Calculated properties

- rhombohedral LiYPCl in R3m, No. 160, +2.25% biaxial strain parallel to (0001): r2SCAN+rVV10 electron effective mass m* 0.86 m0
- orthorhombic ordered Ta1.5Nb0.5O5 in Amm2, No. 38, -3.6% biaxial strain in (001), no Poisson relaxation: DFT (PBE) electron effective mass m* 1.30 m0
- HfZr2TiO8 in C2/m: DFT (PBE) electron effective mass m* 1.12 m0
- tetragonal LiCuH2 in I-42d, No. 122: optB88-vdW electron effective mass m* 0.63 m0